formula & space group & system & theory & remark & result \\
\hline
the reaction NO* → N* + O* on Rh(100) & - & - & r²SCAN+rVV10//rev-vdW-DF2 & the same calculation in rev-vdW-DF2 missed its lab check & activation energy (Ea) relative to the adsorbed reactant state 0.45 eV \\
diamond cubic Si & Fd-3m & As on Si's site next to interstitial Si, net spin 0 μB at charge +3 and 1 μB at charge +2 & HISS & one charge is never the lowest (negative U); the pair isn't bound at some charges; such values missed their lab check & vertical luminescence energy for conduction-band electron capture, initial defect charge +3 0.75 eV; vertical photoionization energy for hole emission from charge state +3 0.66 eV \\
gas-phase dissociative electron attachment e⁻ + TeCl(OtBu) → Te(OtBu) + Cl⁻ & - & - & PBE0-D3(BJ)//ωB97X-D3(BJ) & not checked against measurements & thermochemical reaction threshold ΔE(0 K) -0.75 eV \\
HF-loaded (8.1 per nm²) GaN(10-10) with one F bound to each top Ga and one H bound to each top N & - & 0.99 nm² cell & r²SCAN+rVV10 & a rebuilt layer, which a real surface needn't reach; from a provisional projection & bond-averaged F-Ga ICOHP for added F atoms with Ga coordination number 1 -6.43 eV; mean ICOBI per F–Ga bond, added F with 1 Ga neighbours 0.60 \\